Calculated properties

| compound | symmetry | case | expt. | method | remark | result |
|---|---|---|---|---|---|---|
| tetragonal Au4BiPd3 | I4/mmm | Pt substituting for Pd (PtPd) (next to 8 Au and 4 Pd), 1 in 15 | - | DFT-r2SCAN | - | lattice constant a 4.107 Å; lattice constant c 16.81 Å; mean distance from the doped site to its 12 nearest neighbours 2.848 Å; change in volume per atom 0.038 % |
| cubic F3FrMn | Pm-3m | - | - | DFT-PBEsol | - | lattice constant a 4.336 Å |
| Zr5Ti4Ir4 | I4/m | - | - | DFT-r2SCAN | - | lattice constant a 10.64 Å; lattice constant c 4.310 Å; density 9.631 g/cm³; mean distance to the nearest neighbour 2.628 Å; shortest distance between two atoms 2.559 Å |
| hexagonal AlC3Hf2Ta2 | P6_3/mmc | - | - | DFT-r2SCAN | - | lattice constant a 3.188 Å; lattice constant c 24.43 Å |
| RbAgO2 | Cmcm | N substituting for O, 1 in 16 | - | DFT-HSE06 | - | lattice constant a 4.717 Å; lattice constant b 12.45 Å; lattice constant c 5.922 Å; mean distance from the doped site to its 2 nearest neighbours 1.983 Å; change in volume per atom 0.482 % |
| SrWO4 | C2/c | Sc substituting for Sr, 1 in 4 | - | DFT-r2SCAN | - | lattice constant a 7.365 Å; lattice constant b 11.50 Å; lattice constant c 5.221 Å; mean distance from the doped site to its 8 nearest neighbours 2.314 Å; change in volume per atom -8.624 % |
| cadmium silicon phosphide chalcopyrite | - | vanadium substituting for Cd, 1 in 10 | - | DFT-r2SCAN | - | lattice constant a 5.686 Å; lattice constant c 10.43 Å; mean distance from the doped site to its 4 nearest neighbours 2.447 Å; change in volume per atom -0.753 % |
| MnCr2WO8 | Cmmm | - | - | DFT-r2SCAN | not the ground state | lattice constant a 6.353 Å; lattice constant b 6.458 Å; lattice constant c 5.905 Å |
| Nb3Mo9S6AsSe17 | P31m | - | - | r²SCAN+D3(BJ) | - | lattice constant a 5.733 Å; lattice constant c 25.36 Å |
| HfTaFe4 | F-43m | Nb substituting for Ta, 25% Nb | - | DFT-r2SCAN | - | lattice constant a 6.938 Å; mean distance from the doped site to its 16 nearest neighbours 2.912 Å; change in volume per atom 0.002 % |
| tetragonal Ba2Nb5O9 | P4/mmm | - | a = 4.172, c = 12.24 Å (X-ray diffraction) | DFT-r2SCAN | - | lattice constant a 4.179 Å; lattice constant c 12.24 Å |
| trigonal SSeSn6Te4 | P-3m1 | Au substituting for Sn (AuSn) (next to 6 Te), 1 in 18 | - | DFT-PBEsol | - | lattice constant a 4.314 Å; lattice constant c 21.01 Å; mean distance from the doped site to its 6 nearest neighbours 2.971 Å; change in volume per atom -1.837 % |
| monoclinic Ba2LaO6Zr | C2/m | - | - | DFT-r2SCAN | - | lattice constant a 10.68 Å; lattice constant b 6.166 Å; lattice constant c 6.242 Å |
| Pt2Pd5 | C2/m | - | - | DFT-r2SCAN | - | lattice constant a 8.753 Å; lattice constant b 3.916 Å; lattice constant c 6.180 Å |
| Sc2HfZr4Ti | P4/mmm | - | - | DFT-r2SCAN | - | lattice constant a 4.506 Å; lattice constant c 8.878 Å |
| cubic manganese aluminum | Pm-3m | Be substituting for Al (BeAl), 1 in 16 | - | DFT-r2SCAN | - | lattice constant a 3.021 Å; mean distance from the doped site to its 8 nearest neighbours 2.562 Å; change in volume per atom -1.024 % |